DFT results

hexagonal Na-Ag-Sn compound Na2AgSn [P6_3/mmc], (10-10) slab, 12.6 Å thick film
functional: WC
remark: doubtful: it includes the strain energy of another functional's geometry
γ_surf: 0.7 J m⁻²

triclinic TeSe5 [P1], neutral H_{i} defect, supercell of 36 atoms, under tellurium-rich conditions
functional: MACE-MPA-0+D3(BJ) (machine-learned potential)
remark: doubtful: it relaxed to a cell whose proportions differ from the given one's by over 8%
E_f: 0.1 eV

monoclinic iron titanium sulfide (FeTi2S4) [C2/m]
functional: DFT (PBE)
formation energy per atom: -1.2 eV per atom

monoclinic CoNiGeSi [P2_1/m]
functional: DFT (PBEsol)
remark: without LO-TO splitting
top zone-centre optical mode: 411 cm-1

KAsF6 [R-3], (11-20) surface, 11.1 Å film
functional: DFT (PBEsol)
CBM depth below vacuum: 4.5 eV

orthorhombic AlPS4 [I222]
functional: rev-vdW-DF2
a-axis length: 5.576 Å
lattice constant b: 5.683 Å
c-axis length: 9.124 Å

orthorhombic tungsten molybdenum oxide (WMoO6) [Pmc2_1], two-dimensional crystal, 1L
functional: r2SCAN+rVV10
remark: doubtful
IP: 9.1 eV

rhombohedral indium aluminum oxide (In3AlO6) [R3], neutral V_{Al} defect, 40-atom supercell
functional: DFT (PBE)
mean outward displacement of first-shell atoms from the defect site: 0.236 Å
maximum host-atom displacement Δr_max: 0.262 Å

trigonal ZrTiS3Se [P3m1], Cl_{S} defect (site 2 of 3), 1 out of 12
functional: DFT-LDA
substitution energy: -0.6 eV

tetragonal Ti-Mo compound TiMo4 [I4/m]
functional: PET-OMat-S (machine-learned potential)
volume per atom: 16 Å³/atom

tetragonal rubidium copper oxide (RbCuO) [I4/mmm]
functional: DFT (PBEsol)
computed maximum gap around the Fermi energy: 1.114 eV
computed energy gap between occupied and unoccupied states: 1.114 eV

monoclinic magnesium zinc oxide (Mg3Zn2O5) [C2/m], (100) slab, 8.6 Å thick film
functional: rigid-ion Morse (force field)
γ_surf: 2.8 J m⁻²